DFT results

Compound & Case & Functional & Remark & Log10 of the reaction probability per collision from the gas (300 °C, if the layer doesn't block it) \\
\hline
reaction Ru(dmbd)(CO)3* → Ru(CO)3* + dmbd* on Ru(0001) precovered with 7.5 H per nm² & 1.59 nm² cell, dmbd: 2,3-dimethylbutadiene & harmonic transition-state theory on RPBE//rev-vdW-DF2 & DFT didn't follow the whole path; may be too fast, as any rise to the separated fragments isn't counted & -12.6 \\